DFT results

crystal & system & method & remark & result \\
\hline
unsupported (110) nanosheet comprising 3 cationic layers of orthorhombic Pbcn-HfO$_{2}$ & Miller indices referred to a 4.9 × 5.7 × 5.2 Å cell, clean surface & r2SCAN+rVV10 & not checked against measurements & surface energy per unit area (mean of both faces) 1.80 J m-2; energy difference E − E$_{m}$ (m: bulk monoclinic P21/c phase) 855.4 meV per cation; E$_{rel}$ of the parent crystal (reference: bulk monoclinic P21/c) 120.4 meV per cation; magnitude of the vacuum-level step across the film 0.00 eV \\
free-standing ($\bar{1}$11) slab of monoclinic (P21/c) ZrO$_{2}$ with 5 cation layers & -3% equibiaxial strain, adsorbate-free & r2SCAN+rVV10 & not checked against measurements & surface energy per unit area (mean of both faces, relative to the equally strained crystal) 1.26 J m-2; energy difference ΔE relative to the undeformed monoclinic (P21/c) bulk crystal 416.8 meV per cation; ΔE$_{bulk}$ of the parent crystal at the same strain vs. the strain-free m-phase (P21/c) 87.4 meV per cation; magnitude of the vacuum-level step across the film 0.00 eV \\
free-standing ($\bar{1}$01) slab of monoclinic (P21/c) Hf$_{0.5}$Zr$_{0.5}$O$_{2}$ with 8 cation layers & alternating Hf and Zr planes, +3% biaxial strain, clean surfaces & HSE06 on r2SCAN+rVV10 geometries & not checked against measurements & surface energy per unit area (mean of both faces, relative to the equally strained crystal) 1.25 J m-2; energy difference ΔE relative to the undeformed monoclinic (P21/c) bulk crystal 445.9 meV per cation; ΔE$_{bulk}$ of the parent crystal at the same strain vs. the strain-free m-phase (P21/c) 82.8 meV per cation; magnitude of the vacuum-level step across the film 0.00 eV \\
unsupported orthorhombic TiO$_{2}$(110) film (α-PbO$_{2}$ type, Pbcn, 4 cation layers) & Miller indices referred to a 4.5 × 5.5 × 4.9 Å cell, clean surface & r2SCAN+rVV10 & not checked against measurements & surface energy per unit area (mean of both faces) 1.39 J m-2; magnitude of the vacuum-level step across the film 0.00 eV \\